First-principles data

gaseous ZrCl3(OSiH3), name: trichloro(siloxo)zirconium by ωB97X-D3(BJ) => stockholder (Hirshfeld) charge on Zr 0.72 e, Hirshfeld charge on each Cl atom -0.18 e, Hirshfeld charge on the siloxo ligand -0.17 e
low quartz (SiO$_{2}$), Cr incorporated on the Si sublattice, most stable configuration of each charge state by DD-r²SCAN (remark: not checked against measurements) => relaxation volume of the defect with charge 0 6.0 Å³